First-principles data

interstitial H in amorphous In-Ga-Zn-O with an In:Ga:Zn atomic ratio of 2:1:3, simulation cell of 162 atoms, sample ID 3 by HSE06 (relaxed in HSE06) + transition-state theory with r²SCAN prefactors (remark: a learned potential made the glass; the activation energy is too high, to judge by measurements) => log10 D (cm²/s) at 100 °C, q = +1 -16.4, log10 D (cm²/s) at 200 °C, q = +1 -13.2, log10 D (cm²/s) at 300 °C, q = +1 -11.0, log10 D (cm²/s) at 400 °C, q = +1 -9.6
fluorine-terminated m-HfO2(001) with a bridging F density of 7.6 nm⁻², surface Hf atom (bonded to 4 O and 2 F, and to O of the adsorbate; 1.1 Å below the adsorbate-free surface's top heavy atom) beside adsorbed atomic O, coverage 0.95 × 10¹⁴ cm⁻² by r²SCAN ΔSCF on r²SCAN+rVV10 geometries (remark: its lab check passed, but had no case like this; one of several forms of this termination; the surface is metastable, as it has a lower form; less sure for a transition metal in a compound) => hafnium 4f7/2 core-electron binding energy shift (ΔCEBE) from the same level in the substrate 0.50 eV, Hf 4f7/2 core-level shift excluding final-state screening, relative to the same line of the substrate 0.15 eV, final-state relaxation term in BE(Hf 4f7/2) − BE(substrate Hf 4f7/2) 0.35 eV
clean Cu(111), C atom (bonded to 3 H and Si; one of 2 alike) of intact adsorbed SiH2Me2, coverage 1.14 × 10¹⁴ cm⁻² by RPBE ΔSCF on r²SCAN+rVV10 geometries (remark: its lab check passed, but had no case like this) => C 1s core-level binding energy relative to E_F (calibrated against one experimental peak) 284.09 eV
alpha-Al2O3 in R-3c, C on O's site next to Ge on Al's site, charge 0, spin 1/2, about C1 symmetry, nucleus: Ge with 1 C at 1.83 Å and 5 O at 1.88 to 2.09 Å, part of the defect, 1.83 Å from the atom with the most spin by DD-PBE0 on HSE06 geometries => C_Q(⁷³Ge) 84.0 MHz, atomic spin population (Voronoi partitioning) 0.011 electrons
mono-Cl-terminated Si(100)-(2×1) (one Cl bonded to each dimer atom), etch step (*Ge)2(*GeCl)SiCl + Cl(g) → (*Ge)(*GeCl)SiCl2 + *Ge• (Cl• breaking the Si-Ge back bond, from the Si side; Ge in place of three of the site's Si neighbours), surface area of 1.18 nm² per cell by rev-vdW-DF2//r²SCAN+rVV10 (remark: r2SCAN+rVV10 missed its lab check on barriers; its electronic state is in doubt; semilocal DFT tends to lower or remove radicals' barriers; the saddle covers only part of the step; the saddle may be that of another motion; without the halogen atom's spin-orbit coupling) => energy of the transition state relative to the isolated reactants -1.29 eV
gaseous Sn(dmae)2, name: bis(2-dimethylaminoethoxo)tin by ωB97X-D3(BJ) => zero-point energy 7.938 eV
Mg-Ge co-doped wurtzite GaN with 25% Mg and 25% Ge on the cation sites, zero pressure, single Ga24Mg12Ge12N48 SQS realization, lowest switching path found with all atoms free to move independently, 48 f.u. by r²SCAN+rVV10 (remark: not checked against measurements) => barrier height for polarization switching 105.6 meV per formula unit
isolated slab with 6 metal-atom layers built from bulk P21/c ZrO2 in the (001) orientation, 2×1 cell, bare faces, 1 lanthanum in place of zirconium and 1 fluorine in place of oxygen per 54 Å² cell, dopants in the middle layers by LDA on r²SCAN+rVV10 geometries (remark: not checked against measurements) => solution energy of La taking up hexagonal La2O3 and HF and giving off monoclinic ZrO2 and H2O -0.950 eV per La, magnitude of the doping-induced change in the vacuum-level step 0.01 eV
the aqueous cleavage of the Si-F bond of Si(OH)3-F by acid hydrolysis with H3O⁺, 4 further explicit waters, etchant at 1 mol/L, associative path by PBE0-D3(BJ)/SMD//B3LYP-D4 (remark: this method missed its lab check; the change with temperature is unreliable; probably too high, as the hydronium must stay beside the bond) => log10(k_Eyring/s⁻¹) per bond at 80 °C with 1 mol/L etchant -1.8, log10(k_Eyring/s⁻¹) per bond at 160 °C with 1 mol/L etchant -1.1
amorphous mixed oxide of indium, gallium and zinc in the atomic proportions 1:3:6, Zn atom (bonded to 4 O; 3.77 Å from the defect) at an O vacancy holding one H (charge +1; as H on metal; the missing O was bonded to 1 Ga and 3 Zn; nearest metals Zn at 1.7 Å, Zn at 2.1 Å, Ga at 2.7 Å, Zn at 2.7 Å and Ga at 3.5 Å) by LAK on r²SCAN geometries (remark: such values missed their lab check; a learned potential made the glass) => ⁶⁷Zn quadrupole coupling C_Q (eQV_zz/h) 24.0 MHz
Al7BN8 in Cm, Re on Al's site, an ordered alloy, on the 4b site with 4 N neighbours at a mean 1.90 Å by G₀W₀@r²SCAN + r²SCAN relaxation energies (remark: spin-orbit coupling matters here, and is left out; less sure for a partly filled d or f shell; the host's gap may be too narrow; not converged with the cell's size; not checked against measurements) => (0/+1) thermodynamic transition level above the valence band edge 3.46 eV
hexagonal Pd2Si in P-62m, Cl hopping between interstitial positions, along the migration path, Cl displaces a host Pd atom and occupies its site by RPBE on rescaled r²SCAN geometries (remark: not checked against measurements; the whole cell distorts at a saddle, so it may depend much on the cell's size; the small cell strains the saddle, raising its energy; one hop wasn't confirmed by a DFT saddle, so a barrier may be higher; a lower path may have been missed) => activation barrier for 3D migration neglecting zero-point vibrational energy 1.99 eV, 3D diffusion barrier with r2SCAN zero-point correction 1.98 eV
SiH3SiH2 adsorbed on Mo(321) precovered with 6.3 Br per nm², 1.11 nm² cell by RPBE//rev-vdW-DF2 (remark: the same calculation in rev-vdW-DF2 missed its lab check on clean surfaces; the layer rearranges into a higher form than its reference, and a lower one may exist; an adsorbate has partly split; an adsorbed state may be short-lived) => shift in adsorption energy vs. the clean surface (positive if weaker) 2.35 eV
w-AlN, Be–Be complex (Be_Al–Be_Al), most stable configuration of each charge state by DD-r²SCAN (remark: the pair may not be bound; not checked against measurements) => lowest principal value of the elastic dipole tensor for q = -2, E_F = E_VBM (positive = expansive) -21.6 eV, elastic dipole tensor, middle principal component, q = -2, E_F at VBM, positive if the defect expands the lattice -2.5 eV, largest principal value of the elastic dipole tensor in charge state -2 with the Fermi level at the VBM (positive for lattice expansion) -1.6 eV
electron-induced cleavage of a free NbCl5(PH3) molecule into neutral NbCl5, the PH3⁺ fragment ion and 2 outgoing electrons by CCSD(T)//ωB97X-D3(BJ) (remark: not checked against measurements) => E_th (thermochemical, 0 K) 10.40 eV
α-cristobalite SiO2(101) surface with 4.9 single silanol groups per nm², O atom (in C4H12NO3Si; bonded to O and Si; accepting an H bond from O) of the adsorbed product of the step O-SiH2(NEt2)* + O3 → O-SiH(NEt2)(OOOH)* (earlier: SiH2(NEt2)2 binds at O-H and loses NEt2 as HNEt2), coverage 0.61 × 10¹⁴ cm⁻² by r²SCAN on r²SCAN+rVV10 geometries (remark: the product may have lower forms; less sure, as electrons probably drifted into a level that the hole pulls down) => QTAIM charge of O in the presence of the core hole, including the hole's charge -0.53 e, change in adsorbate Bader electron population from the ground state to the core-hole state (overestimates electron transfer) 0.13
hexagonal Ti2AlN in P63/mmc, B hopping between interstitial positions, at the energy maximum along the (001) in-plane migration path, 3 Al and 2 Ti around B by r2SCAN (remark: rough, from a coarse k-mesh) => V_rel 4.8 Å^3
zinc-blende InP in F-43m, Ti-on-In substitution, charge +1, atom: P with 1 Ti at 2.40 Å and 3 In at 2.61 Å, 2.4 Å from the defect by PBEsol ΔSCF on r²SCAN geometries (remark: such values missed their lab check, which had only other elements; one k-point can split like atoms by about 0.3 eV) => binding-energy shift of the P 2p photoemission peak from its position in the defect-free material 0.19 eV
H interstitial near the SiO2/GaN(1-100) interface, 2.1 Å from interface 1 in a-SiO2, bonded to 1 O for q = +1 and to 1 Ga for q = -1 by HSE06 (remark: one site in one model) => net magnetic moment (spin only) in charge state +1 0.00 μ_B, shortest interatomic distance from the H atom to a bonded neighbour, O, charge state +1 1.010 Å, IAO charge of the H atom, charge state +1 0.39 e
amorphous In-Ga-Zn oxide (In:Ga:Zn = 5:1:6), In atom (with a share of the trapped electrons; neighbours O at 2.11, 2.12 and 2.23 Å; H at 1.80 Å; nearest metal In at 2.99 Å; 1.53 Å from the defect) at an O vacancy holding one H (charge -1; as H on metal; the missing O was bonded to 4 In; nearest metals In at 1.5 Å, In at 2.1 Å, In at 2.2 Å, In at 2.5 Å and Zn at 3.7 Å) by r2SCAN (remark: a learned potential made the glass; it may ionize in a larger cell; metals trap two of the electrons, and in HSE06 such forms are almost never as stable as charge +1) => increase in s-electron count within the atomic sphere relative to the same atom without the defect 0.05
monoclinic ZrO2 in P21/c, As on O's site, on the O site with 3 Zr neighbours at a mean 2.09 Å, net spin 1 μB at charge +6 and 0 μB at charge +5, in a metastable form at charge +5 by r2SCAN (remark: it has rearranged away from the named sites; one charge is never the lowest (negative U); an unsure charge correction; the host also self-traps holes; such barriers missed their lab check, and real ones can be far lower) => classical barrier for hole capture at charge state +5 (configuration-coordinate diagram) 0.15 eV
reaction HfCp2Cl2* + SiI3* → HfCp2Cl* + SiClI3* on Si-terminated HfSi(210) (axes b < c < a) by harmonic transition-state theory on r²SCAN+rVV10//rev-vdW-DF2 (remark: the same calculation in rev-vdW-DF2 missed its lab check on barriers; an adsorbate has partly split; a pose with a barely broken bond is lower; only an estimate, as no saddle converged) => log10 of the reverse rate coefficient in s⁻¹ per surface site at 300 °C, for unit coverages of the reacting species 4.8
the reaction Al(CH3)3Cl* → Al(CH3)2Cl* + CH3* on Rh(100) by rev-vdW-DF2 (remark: further bonds break past the saddle) => length of the breaking Al-C bond in the transition state 3.08 Å, ν_imag of the transition state (magnitude, slab frozen) 89 cm⁻¹, net Bader charge on the adsorbate in the activated complex -0.13 e, zero-point energy correction to the forward activation energy -0.03 eV
Si0.5Ge0.5(100)-(2 × 1) with singly H-capped dimer atoms and 3.3 × 10¹⁴ cm⁻² of added O, recoil ejection of SiH from the surface, SiH pushed outward along the surface normal as a whole, 1 Si-Ge and 2 Si-O bonds to the substrate, Si 1.36 Å under the highest atom, 1.22 nm² surface cell, 0 K by r2SCAN (remark: on a coarse k-mesh that may miss the band edges) => theoretical slab band gap before the recoil 1.84 eV
gas-phase reaction Pt(CH2CHCH2)2 + HBr → Pt(CH2CHCH2)Br + CH3CHCH2 by transition-state theory with Eckart tunneling on r²SCAN-D4//ωB97X-D3(BJ) (remark: the same calculation in ωB97M-V missed its lab check on rates) => log₁₀ of the rate coefficient in cm³ molecule⁻¹ s⁻¹ at 100 °C in the high-pressure limit -18.5, log₁₀ of the rate coefficient in cm³ molecule⁻¹ s⁻¹ at 200 °C in the high-pressure limit -17.3, log₁₀ of the rate coefficient in cm³ molecule⁻¹ s⁻¹ at 300 °C in the high-pressure limit -16.6, log₁₀ of the rate coefficient in cm³ molecule⁻¹ s⁻¹ at 400 °C in the high-pressure limit -16.0
boundary diffusion of interstitial H along the [001]-axis Σ5 (310) symmetric tilt grain boundary in CsCl-type RuAl by PBEsol (remark: not checked against measurements) => migration barrier along [001] 0.36 eV, migration barrier along [1-30] 0.76 eV, minimum migration barrier over directions, relative to the bulk value 0.18 eV, migration barrier in the easiest direction minus the bulk's, plus the segregation energy -0.33 eV
transition state of the gas-phase protolysis MoCp2Cl2 + CH3OH → Mo(CH3O)CpCl2 + CpH, on the singlet potential energy surface by ωB97X-D3(BJ) (remark: spin-contaminated) => r(H–C) for the bond being formed 1.29 Å, MBO of the forming H–C bond 0.58
hexagonal La2O3, Mn-on-La substitution, charge 0, spin 2, about C1 symmetry, nucleus: O with 1 Mn at 1.89 Å and 3 La at 2.41 to 2.53 Å, 1.89 Å from the atom with the most spin, mean of 2 alike by r²SCAN on HSE06 geometries (remark: in a test radical the isotropic part was over 25% off the all-electron value) => a_iso(¹⁷O) -1.97 MHz, ¹⁷O dipolar hyperfine coupling T (A∥ = a_iso + 2T) 2.42 MHz
HfO2/SiO2/(110) Si heterostructure, Hf atom (bonded to 5 O at 2.02 to 2.11 Å; 3.3 Å from the defect's centre; 3.5 Å into the amorphous HfO2 from the SiO2/HfO2 interface nearest the channel's lower face) at interstitial H (charge +1; 5.2 Å into the amorphous HfO2 from the SiO2/HfO2 interface nearest the channel's lower face) in a stack by r²SCAN ΔSCF on HSE06 geometries (remark: atoms' shifts narrowly missed their lab check; one small model of the interface; includes a wider rearrangement of the stack; a final state kept from drawing electrons into an empty level; the frozen core made Hf's shifts 21% too large in test molecules) => Hf 4f binding energy shift relative to the average inside the defect-free amorphous HfO2 0.33 eV
reaction of Ti(OH)3-NH2 (a model cluster for the oxidized titanium nitride surface) with H2O2 in water that breaks the Ti–N bond without O–O cleavage, extra explicit waters: 3, etchant: 1 M, path: new group binds to the metal first by LC-ωPBE-D3(BJ)/SMD//B3LYP-D4 (remark: this method missed its lab check; no saddle was found, so a constrained structure stands in for it; includes the metal's uptake of water; the metal may hold too few waters) => relative Gibbs energy of TS1 (Ti-O formation, 25 °C, separated reactants taken as zero) 2.5 kJ/mol
non-crystalline GeSe2, reaction Se-Se + H2S → Se-SH + H-Se of one molecule with one Se-Se bond, at one 2.36 Å bond picked as typical, with the attacked Se bonded to 1 Se and 1 Ge, and the leaving Se to 1 Ge and 1 Se at an angle of 98° to the bond by r²SCAN on r²SCAN+rVV10 geometries (remark: not checked against measurements; a learned potential made the glass) => reactant complex energy with respect to the isolated molecule and the empty glass 0.08 eV
Ti in P63/mmc, free-standing 1.02 nm diameter [10-10] nanowire, 24 atoms per repeat by r2SCAN (remark: magnetic here, unlike the bulk, perhaps spuriously; a lower magnetic state may have been missed) => N(E_F) 0.609 states/(eV atom)